Simulation summary

HISS gives SnYCu (P6<sub>3</sub>mc) a density of states within about 0.2 eV of the Fermi level of 0.100 states/eV per atom.
GGA-PBEsol gives Ca2Ga3Zn (Cm) a density of states within about 0.2 eV of the Fermi level of 0.337 states/eV per atom, a Drude plasma energy (mean over directions) of 3.832 eV and a resistivity times mean free path, ρλ (mean over directions) of 20.34 10⁻¹⁶ Ω m².
r2SCAN+SOC gives HfCo2Au (P4/mmm) a density of states within about 0.2 eV of the Fermi level of 0.315 states/eV per atom, a largest spin moment on one atom of 0.785 μB and a largest orbital moment on one atom, in size of 0.031 μB.
LDA (VWN) predicts that AlCuNb<sub>2</sub> (I4/mmm) has a density of states within about 0.2 eV of the Fermi level of 0.559 states/eV per atom and a mean Fermi velocity of 4.642 10⁵ m/s.
r²SCAN gives ZnCa<sub>3</sub> (Pm-3m) (on the lattice of Ca3Mg) a density of states within about 0.2 eV of the Fermi level of 1.041 states/eV per atom.
GGA-PBEsol predicts that WNbSiC<sub>3</sub> (P3m1) (+1.6% biaxial strain in the (10-10) plane, other dimensions held) has a density of states within about 0.2 eV of the Fermi level of 0.449 states/eV per atom, an energy relative to the unstrained cell of 10.40 meV/atom and a mean in-plane stress, positive in tension of 8.232 GPa.
GGA-PBEsol gives SnNiCdSe<sub>4</sub> (I-4) (remark: not the ground state) a density of states within about 0.2 eV of the Fermi level of 0.671 states/eV per atom, a spin polarisation near the Fermi level of -49.32 % and a largest spin moment on one atom of 0.979 μB.
Experiment gives unstrained TiN (Fm-3m) a plasma energy of 7 eV. r²SCAN gives titanium nitride (+1.5% biaxial strain in the (001) plane, other dimensions held) a density of states within about 0.2 eV of the Fermi level of 0.424 states/eV per atom, a mean Fermi velocity of 7.039 10⁵ m/s, a Drude plasma energy (mean over directions) of 7.645 eV, a Drude plasma energy (in the basal plane) of 7.593 eV, a Drude plasma energy (along c) of 7.748 eV and a resistivity times mean free path, ρλ (mean over directions) of 6.152 10⁻¹⁶ Ω m².
DFT-LDA predicts that AgPtCd<sub>2</sub> (P4/mmm) (on the lattice of Mg2PtAg) has a density of states within about 0.2 eV of the Fermi level of 0.306 states/eV per atom and a mean Fermi velocity of 10.12 10⁵ m/s.
LDA (VWN) gives vanadium digermanide (I4/mmm) a density of states within about 0.2 eV of the Fermi level of 0.439 states/eV per atom and a mean Fermi velocity of 4.758 10⁵ m/s.
HSE gives YBa<sub>3</sub> (Fm-3m) a density of states within about 0.2 eV of the Fermi level of 1.093 states/eV per atom and a mean Fermi velocity of 3.122 10⁵ m/s.
DFT-LDA gives Sc<sub>3</sub>SeS (P2/m) a density of states within about 0.2 eV of the Fermi level of 0.882 states/eV per atom.
r²SCAN gives Pt<sub>2</sub>Sc<sub>3</sub>Mg (P4/mmm) a density of states within about 0.2 eV of the Fermi level of 0.614 states/eV per atom.
GGA-PBEsol gives Ga<sub>2</sub>FeSi (P6<sub>3</sub>/mmc) (on the lattice of FeAl2Si) a density of states within about 0.2 eV of the Fermi level of 0.383 states/eV per atom.
r2SCAN+rVV10 predicts that Ti<sub>2</sub>HfS<sub>2</sub>Se<sub>4</sub> (P3m1) has a density of states within about 0.2 eV of the Fermi level of 0.149 states/eV per atom.
HSE predicts that GeHf<sub>2</sub>SiSb<sub>2</sub> (P-4m2) (on the lattice of GeNb2SiSb2) has a density of states within about 0.2 eV of the Fermi level of 0.257 states/eV per atom.
WC gives Co<sub>5</sub>Cu (P-62m) a density of states within about 0.2 eV of the Fermi level of 0.756 states/eV per atom, a spin polarisation near the Fermi level of -57.78 % and a largest spin moment on one atom of 1.658 μB.
r2SCAN+rVV10 gives Zn<sub>2</sub>FeZr<sub>3</sub> (P4/mmm) a density of states within about 0.2 eV of the Fermi level of 0.590 states/eV per atom, a spin polarisation near the Fermi level of 9.37 % and a largest spin moment on one atom of 1.726 μB.
r²SCAN predicts that SiGe<sub>2</sub> (Pnnm) has a density of states within about 0.2 eV of the Fermi level of 0.299 states/eV per atom.
r2SCAN-L gives MoSi2-type PdZr<sub>2</sub> a density of states within about 0.2 eV of the Fermi level of 0.718 states/eV per atom and a mean Fermi velocity of 3.995 10⁵ m/s.
SG4 gives Zr2N (P42/mnm) (on the lattice of Ti2N) a density of states within about 0.2 eV of the Fermi level of 0.512 states/eV per atom.
r2SCAN-L gives ZrAuGa (P63mc) a density of states within about 0.2 eV of the Fermi level of 0.314 states/eV per atom.
r2SCAN+SOC predicts that CaInSeS (R3m) has a density of states within about 0.2 eV of the Fermi level of 0.720 states/eV per atom and a mean Fermi velocity of 2.277 10⁵ m/s.
r2SCAN+D3(BJ) gives Hf2Au3Rh (P4mm) a density of states within about 0.2 eV of the Fermi level of 0.421 states/eV per atom.
revTPSS gives Sc<sub>2</sub>Si (P-3m1) a density of states within about 0.2 eV of the Fermi level of 1.233 states/eV per atom and a mean Fermi velocity of 2.075 10⁵ m/s.
r2SCAN+rVV10 gives Pt<sub>3</sub>Si<sub>2</sub> (R-3m) a density of states within about 0.2 eV of the Fermi level of 0.498 states/eV per atom.
GGA-PBEsol gives AlMgBa (I4/mmm) a density of states within about 0.2 eV of the Fermi level of 0.699 states/eV per atom.
optB88-vdW gives Sn<sub>3</sub>RhCa (I4mm) a density of states within about 0.2 eV of the Fermi level of 0.392 states/eV per atom.
r²SCAN predicts that AgAuTi<sub>4</sub> (P4/mmm) has a density of states within about 0.2 eV of the Fermi level of 0.483 states/eV per atom, a Drude plasma energy (mean over directions) of 3.710 eV, a Drude plasma energy (in the basal plane) of 3.693 eV, a Drude plasma energy (along c) of 3.742 eV, a resistivity times mean free path, ρλ (mean over directions) of 17.10 10⁻¹⁶ Ω m² and a resistivity times mean free path, ρλ (in the basal plane) of 18.47 10⁻¹⁶ Ω m².
HSE predicts that In<sub>2</sub>TaTi<sub>3</sub> (P4/mmm) (at 2.5 GPa) has a density of states within about 0.2 eV of the Fermi level of 0.331 states/eV per atom.
r2SCAN+SOC gives SnZnSe (P3m1) (on the lattice of HgSnSe) a density of states within about 0.2 eV of the Fermi level of 0.245 states/eV per atom and a mean Fermi velocity of 5.862 10⁵ m/s.
GGA-PBEsol predicts that Cu<sub>3</sub>TaTi<sub>2</sub> (P2/m) has a density of states within about 0.2 eV of the Fermi level of 1.040 states/eV per atom, a shear modulus (Hill average) of 43.18 GPa, a Young's modulus (Hill average) of 118.5 GPa, a Drude plasma energy (mean over directions) of 5.670 eV, a resistivity times mean free path, ρλ (mean over directions) of 6.598 10⁻¹⁶ Ω m² and a Poisson's ratio (Hill average) of 0.372.